DFT results

## Li24BeZn7P4 (P3m1), (02-21) surface
r2SCAN results
surface energy: 0.7 J/m²

## monoclinic Ta$_4$Bi$_3$SbO$_{16}$ (No. 13)
r2SCAN results
volume: 14 Å³ per atom

## tetragonal LaSr$_{12}$Ba$_4$AsS$_{16}$ (No. 87)
r2SCAN+rVV10 results
net magnetic moment: 0.0 μB per atom

## Cu3Cr2IrO6 (C2/m)
r2SCAN+U results
remark: the magnetic order is undecided
net magnetic moment: 0.5 μB per atom

## orthorhombic Ni$_3$Sc (No. 63), (041) surface plane
r2SCAN results
surface energy: 2.1 J/m²

## CeZr2N4 (Pnma), (201) surface
r2SCAN results
surface energy: 1.5 J/m²

## blue gold (In$_2$Au)
PBEsol results
net magnetic moment: 0.0 μB per atom

## orthorhombic La$_2$N$_3$ (No. 63)
r2SCAN results
remark: the magnetic order is undecided
net magnetic moment: 0.1 μB per atom

## cubic WPb$_3$N$_4$ (No. 217)
HSE06 results
formation energy: 0.5 eV per atom

## FeCoGe2 (P21), (021) surface
r2SCAN results
surface energy: 1.3 J/m²

## trigonal BeZnF$_4$ (No. 152)
r2SCAN results
bulk modulus: 13 GPa

## tetragonal TiPb$_2$O$_4$ (No. 135)
HSE06 results
calculated band gap: 2.6 eV